First-principles data

We ran HSEsol on LaAg2Al2 (100) in P4/nmm (film 6.6 angstroms in thickness) and found that its density of states within about 0.2 eV of the Fermi energy is 0.605 states/eV per atom.
When AgSn2Sb in R-3m is calculated with r²SCAN+SOC, the density of states within about 0.2 eV of the Fermi energy is 0.403 states/eV per atom and the average band velocity magnitude at E_F is 9.714 10⁵ m/s.
When BaZn2AlSn (100) in I4mm (film 4.6 angstroms in thickness) is calculated with GGA-PBEsol, the density of states within about 0.2 eV of the Fermi energy is 0.542 states/eV per atom.
We ran OFR2 on a (110) film of MgPd2Cu (about 11 Å thick) and found that its density of states within about 0.2 eV of the Fermi energy is 0.266 states/eV per atom.